Computed values

Within revPBE+D3(BJ), a sheet of BiSbSe3 (R3m) (2 layers) is found to have a computed minimum direct energy gap of 0.443 eV. Within r2SCAN, the (10-10) surface of wurtzite CdS (P63mc) (3.6 Å film) is found to have a surface energy of 0.34 J/m^2. A neutral missing Mo atom in NbMo$_{2}$ (P$\bar{3}$m1, trigonal) (27-atom cell) was studied in PBEsol, where its mean outward displacement of first-shell atoms from the defect site equals -0.026 Å and its maximum change in position of a host atom equals 0.121 Å. Within WC, a (10$\bar{1}$1)-oriented surface of Ba$_{2}$P (R$\bar{3}$m, rhombohedral) (11.7 Å film) is found to have a DOS near E$_{F}$ (about ±0.2 eV) of 0.462 states/eV per atom. A (010)-oriented surface of Mg$_{3}$Cu$_{5}$ (Amm2, orthorhombic) (6.0 Å film) was studied in LDA (remark: doubtful: it includes the strain energy of another functional's geometry), where its surface energy equals 1.73 J/m^2. Within MACE-MPA-0+D3(BJ) (machine-learned potential), Pb$_{2}$GeSiO$_{8}$ (I$\bar{4}$, tetragonal) is found to have a ΔE$_{f}$ of -1.67 eV/atom. A (110)-oriented surface of tetragonal silicon disulfide (I$\bar{4}$2d, tetragonal) (8.0 Å film) was studied in PBE, where its VBM depth below vacuum equals 6.75 eV. AgAu$_{4}$In$_{5}$ (Pm, monoclinic) was studied in PBEsol, where its cell volume per atom equals 21.0 Å³ per atom. Within PBE, an isolated sheet of Ga$_{6}$Te$_{2}$Se$_{3}$S is found to have an average nearest-neighbor distance of 2.487 Å, a vertical height h between the lowest and highest atoms of 5.300 Å, a lattice constant a of 7.811 Å, a cell parameter along the b axis of 10.27 Å, a mean interatomic distance between selenium and its 3 nearest neighbouring atoms of 2.514 Å and a mean interatomic distance between sulfur and its 3 nearest neighbouring atoms of 2.403 Å. Li2SeS (P63mc) was studied in PET-OMat-S (machine-learned potential), where its ΔE$_{f}$ equals -0.91 eV/atom. Bi substituting for Ti in cubic SrTiO3 (Pm-3m) (1 in 8) was studied in r2SCAN (remark: doubtful), where its net magnetic moment of the simulation cell (spin only) equals 0.407 μB and its highest spin magnetic moment among all atomic sites equals 0.100 μB. Within PBE, a (110)-oriented surface of Mo$_{2}$CoNi (Pmmm, orthorhombic) (6.5 Å film) is found to have a DOS near E$_{F}$ (about ±0.2 eV) of 1.350 states/eV per atom.